a-InGaZnO4 obtained at a quenching rate of 270 K ps⁻¹, O atom (neighbours Ga at 1.80 Å (which has 4 O), Zn at 1.93 Å (4 O), In at 2.25 Å (6 O)), defect-free, melt-quenched sample 4, broadened by 1 eV, energy scale aligned to the experimental peak of ZnO
functional: r2SCAN with a full core hole
remark: such values missed their lab check; a learned potential made the glass
rising-edge energy at 0.25 Mb in the O K-edge absorption spectrum: 531.34 eV
absorption-weighted mean photon energy ⟨E⟩ at the O K edge from 528 to 548 eV: 538.61 eV
O K-edge XANES peak energy (peak 1 of 3): 533.0 eV
energy of the 2nd of 3 peaks in the O K-edge XANES: 537.6 eV
photon energy at the 3rd of 3 O K-edge absorption maxima: 542.9 eV

amorphous In-Ga oxide (In:Ga = 1:2), O atom (neighbours Ga at 1.83 Å (which has 4 O), Ga at 2.04 Å (5 O), Ga at 2.06 Å (5 O), Ga at 2.10 Å (5 O)), defect-free, quenched sample 8, 1 eV broadening, energy scale calibrated to ZnO's measured peak
functional: r2SCAN with a full core hole
remark: such values missed their lab check; a learned potential made the glass
rising-edge energy at 0.25 Mb in the O K-edge absorption spectrum: 532.97 eV
absorption-weighted mean photon energy ⟨E⟩ at the O K edge from 528 to 548 eV: 539.05 eV
O K-edge XANES peak energy (peak 1 of 2): 534.8 eV
energy of the 2nd of 2 peaks in the O K-edge XANES: 539.4 eV

amorphous oxide of In and Ga in the atomic ratio 2:1, O atom (neighbours Ga at 1.79 Å (which has 4 O), In at 2.10 Å (6 O), In at 2.13 Å (6 O)), defect-free, melt-quenched sample 3, broadened by 1 eV, energy scale aligned to the experimental peak of ZnO
functional: r2SCAN with a full core hole
remark: such values missed their lab check; a learned potential made the glass
rising-edge energy at 0.25 Mb in the O K-edge absorption spectrum: 532.06 eV
absorption-weighted mean photon energy ⟨E⟩ at the O K edge from 528 to 548 eV: 538.58 eV
O K-edge XANES peak energy (peak 1 of 3): 534.1 eV
energy of the 2nd of 3 peaks in the O K-edge XANES: 537.6 eV
photon energy at the 3rd of 3 O K-edge absorption maxima: 543.8 eV

amorphous 1:4:1 indium-gallium-zinc oxide, O atom (neighbours Ga at 1.86 Å (which has 4 O), Ga at 1.88 Å (4 O), Ga at 1.89 Å (5 O)), defect-free, melt-quenched sample 4, broadened by 1 eV, energy scale aligned to the experimental peak of ZnO
functional: r2SCAN with a full core hole
remark: such values missed their lab check; a learned potential made the glass
rising-edge energy at 0.25 Mb in the O K-edge absorption spectrum: 532.98 eV
absorption-weighted mean photon energy ⟨E⟩ at the O K edge from 528 to 548 eV: 538.81 eV
O K-edge XANES peak energy (peak 1 of 2): 534.7 eV
energy of the 2nd of 2 peaks in the O K-edge XANES: 538.2 eV

amorphous 10:1:1 indium-gallium-zinc oxide, O atom (neighbours Ga at 1.84 Å (which has 4 O), Zn at 2.07 Å (5 O), In at 2.14 Å (5 O)), defect-free, melt-quenched sample 5, broadened by 1 eV, energy scale aligned to the experimental peak of ZnO
functional: r2SCAN with half a core hole
remark: such values missed their lab check; a learned potential made the glass
rising-edge energy at 0.25 Mb in the O K-edge absorption spectrum: 531.75 eV
absorption-weighted mean photon energy ⟨E⟩ at the O K edge from 528 to 548 eV: 538.67 eV
O K-edge XANES peak energy (peak 1 of 3): 534.7 eV
energy of the 2nd of 3 peaks in the O K-edge XANES: 536.9 eV
photon energy at the 3rd of 3 O K-edge absorption maxima: 544.3 eV

amorphous oxide of In and Ga in the atomic ratio 1:1, O atom (neighbours Ga at 1.77 Å (which has 4 O), Ga at 1.79 Å (4 O)), defect-free, melt-quenched sample 8, broadened by 1 eV, energy scale aligned to the experimental peak of ZnO
functional: r2SCAN with half a core hole
remark: such values missed their lab check; a learned potential made the glass
rising-edge energy at 0.25 Mb in the O K-edge absorption spectrum: 531.88 eV
absorption-weighted mean photon energy ⟨E⟩ at the O K edge from 528 to 548 eV: 538.97 eV
O K-edge XANES peak energy (peak 1 of 2): 537.0 eV
energy of the 2nd of 2 peaks in the O K-edge XANES: 539.5 eV

amorphous 1:3:2 indium-gallium-zinc oxide, O atom (neighbours Ga at 1.82 Å (which has 4 O), Zn at 1.94 Å (4 O), In at 2.08 Å (5 O)), defect-free, melt-quenched sample 5, broadened by 1 eV, energy scale aligned to the experimental peak of ZnO
functional: LAK with a full core hole on r2SCAN geometries
remark: such values missed their lab check; a learned potential made the glass
rising-edge energy at 0.25 Mb in the O K-edge absorption spectrum: 532.06 eV
absorption-weighted mean photon energy ⟨E⟩ at the O K edge from 528 to 548 eV: 538.40 eV
photon energy at the only peak of the oxygen K-edge X-ray absorption spectrum: 535.1 eV

amorphous oxide of In and Zn in the atomic ratio 5:1, O atom (neighbours Zn at 2.05 Å (which has 5 O), In at 2.12 Å (6 O), In at 2.20 Å (6 O), In at 2.28 Å (6 O)), defect-free, melt-quenched sample 1, broadened by 1 eV, energy scale aligned to the experimental peak of ZnO
functional: r2SCAN with half a core hole
remark: such values missed their lab check; a learned potential made the glass
rising-edge energy at 0.25 Mb in the O K-edge absorption spectrum: 531.38 eV
absorption-weighted mean photon energy ⟨E⟩ at the O K edge from 528 to 548 eV: 538.28 eV
O K-edge XANES peak energy (peak 1 of 3): 533.1 eV
energy of the 2nd of 3 peaks in the O K-edge XANES: 534.9 eV
photon energy at the 3rd of 3 O K-edge absorption maxima: 537.7 eV

amorphous oxide of In and Zn in the atomic ratio 1:2, O atom (neighbours Zn at 2.02 Å (which has 4 O), In at 2.12 Å (5 O), Zn at 2.16 Å (5 O), In at 2.19 Å (4 O); 2.85 Å from the defect) at an O vacancy (charge 0; the missing O was bonded to 2 In and 1 Zn; nearest metals Zn at 1.6 Å, In at 1.7 Å, In at 1.8 Å, In at 3.3 Å and Zn at 3.6 Å), smeared by 1 eV, energy axis anchored to the peak position measured for ZnO
functional: r2SCAN with a full core hole
remark: such values missed their lab check; a learned potential made the glass
rising-edge energy at 0.25 Mb in the O K-edge absorption spectrum: 531.16 eV
absorption-weighted mean photon energy ⟨E⟩ at the O K edge from 528 to 548 eV: 538.39 eV
O K-edge XANES peak energy (peak 1 of 5): 532.2 eV
energy of the 2nd of 5 peaks in the O K-edge XANES: 534.4 eV
photon energy at the 3rd of 5 O K-edge absorption maxima: 537.1 eV
oxygen K-edge absorption peak energy (4th of 5 peaks): 540.7 eV

amorphous 1:2:1 indium-gallium-zinc oxide, O atom (neighbours Ga at 2.00 Å (which has 6 O), Zn at 2.02 Å (4 O), In at 2.19 Å (6 O), In at 2.19 Å (5 O)), defect-free, melt-quenched sample 8, broadened by 1 eV, energy scale aligned to the experimental peak of ZnO
functional: r2SCAN with a full core hole
remark: such values missed their lab check; a learned potential made the glass
rising-edge energy at 0.25 Mb in the O K-edge absorption spectrum: 532.13 eV
absorption-weighted mean photon energy ⟨E⟩ at the O K edge from 528 to 548 eV: 538.34 eV
O K-edge XANES peak energy (peak 1 of 4): 534.4 eV
energy of the 2nd of 4 peaks in the O K-edge XANES: 538.2 eV
photon energy at the 3rd of 4 O K-edge absorption maxima: 539.9 eV
oxygen K-edge absorption peak energy (4th of 4 peaks): 546.2 eV

amorphous In-Ga-Zn oxide (In:Ga:Zn = 1:1:2), O atom (neighbours Ga at 1.83 Å (which has 4 O), Zn at 1.89 Å (3 O), In at 2.11 Å (5 O); 3.67 Å from the defect) at an O vacancy (charge +2; the missing O was bonded to 1 In and 2 Zn; nearest metals Zn at 2.0 Å, Zn at 2.4 Å, In at 2.7 Å, Ga at 3.1 Å and Ga at 3.5 Å), 1 eV broadening, energy scale calibrated to ZnO's measured peak
functional: LAK with a full core hole on r2SCAN geometries
remark: such values missed their lab check; a learned potential made the glass
rising-edge energy at 0.25 Mb in the O K-edge absorption spectrum: 531.73 eV
absorption-weighted mean photon energy ⟨E⟩ at the O K edge from 528 to 548 eV: 538.69 eV
O K-edge XANES peak energy (peak 1 of 5): 532.8 eV
energy of the 2nd of 5 peaks in the O K-edge XANES: 534.5 eV
photon energy at the 3rd of 5 O K-edge absorption maxima: 537.1 eV
oxygen K-edge absorption peak energy (4th of 5 peaks): 540.0 eV

amorphous 2:1:1 indium-gallium-zinc oxide, O atom (neighbours Ga at 1.85 Å (which has 3 O), Zn at 1.93 Å (5 O), In at 2.07 Å (5 O); 2.33 Å from the defect) at an O vacancy (charge 0; the missing O was bonded to 1 In and 2 Ga; nearest metals Ga at 1.1 Å, Ga at 1.7 Å, In at 2.6 Å, In at 3.0 Å and Zn at 3.3 Å), smeared by 1 eV, energy axis anchored to the peak position measured for ZnO
functional: LAK with a full core hole on r2SCAN geometries
remark: such values missed their lab check; a learned potential made the glass
rising-edge energy at 0.25 Mb in the O K-edge absorption spectrum: 530.78 eV
absorption-weighted mean photon energy ⟨E⟩ at the O K edge from 528 to 548 eV: 538.96 eV
O K-edge XANES peak energy (peak 1 of 5): 531.4 eV
energy of the 2nd of 5 peaks in the O K-edge XANES: 534.6 eV
photon energy at the 3rd of 5 O K-edge absorption maxima: 537.1 eV
oxygen K-edge absorption peak energy (4th of 5 peaks): 539.3 eV